Computed values

Formula, Space group, Case, Functional, Remark, Result, measured
rhombohedral C1 Ge3 Pb2 Sn2, R3m, -, PET-OMat-S (machine-learned potential), -, formation energy 0.50 eV atom⁻¹, -
trigonal Ba2 Hf1 Te6 Ti1, P3̄m1, at a pressure of 3 GPa, DFT (PBE), -, calculated E_gap 0.00 eV, -
tetragonal F2 S1 Ta1, P4/mmm, biaxially strained by +2% in the (001) plane, DFT (PBEsol), -, perpendicular strain ε_⊥ along the (001) normal -0.238 %, -
rutile (TiO₂), -, biaxially strained by +1% in the (001) plane, GFN1-xTB (tight binding), -, strain energy 1.308 meV atom⁻¹; direction-averaged in-plane stress σ_ip (positive for tension) 2.250 GPa, -
tetragonal K1 La1 O4 Ru1, I4mm, biaxially strained by +3% in the (001) plane, revPBE, -, atomic volume 14.7 Å3/atom, -
orthorhombic Si1 Sn1, Pmma, -, PET-OMAD-S (machine-learned potential), -, formation energy 0.14 eV atom⁻¹, -
rhombohedral Hg1 Mn1 S1 Se1, R3m, -, PET-OMat-S (machine-learned potential), -, incompressibility 17 GPa, -
orthorhombic Si2 Ti1 V1, Cmmm, +3% [001] uniaxial strain, MS2, -, DOS near E_F (about ±0.2 eV) 0.629 states/eV per atom; mean Fermi velocity ⟨v_F⟩ 3.481 10⁵ m/s; σ_uniaxial (tensile > 0) 4.748 GPa, -
NaLiAsPN4, I-4, -, HSE06@PBE, -, calculated smallest direct gap 5.956 eV, -
rhombohedral O3 Sb1 Tl1, R3̄, in the unit cell of KSbO₃, DFT (PBEsol), -, hole effective mass m_h* harmonically averaged over directions 1.022 m_0, -
wurtzite CdS, P63mc, +2% uniaxial strain along [11-20], GLLB-SC, -, calculated smallest direct gap 2.408 eV, "unstrained CdS (wurtzite, P63mc): band gap = 2.41 eV (300 K)"
Ge2SiC, P3m1, -, DFT (PBE), -, mean Fermi velocity ⟨v_F⟩ 3.885 10⁵ m/s, -
trigonal Hg2 Mn2 Se1 Te3, P3m1, -, DFT (PBE), -, formation energy -0.21 eV atom⁻¹, -
monoclinic Co2 Fe1, C2/m, -0.75% [001] uniaxial strain, DFT (PBEsol), -, magnetic moment 1.88 μ_B/atom, -
Sn2GeSiO8, Cmmm, -2.4% uniaxial strain along [001], rigid-ion Morse (force field), -, strain energy 6.826 meV atom⁻¹; σ_uniaxial (tensile > 0) -8.924 GPa, -
trigonal Co2 Si6 Zr1, P3̄m1, -, PET-OMat-S (machine-learned potential), without LO-TO splitting, top zone-centre optical mode 400 cm⁻¹, -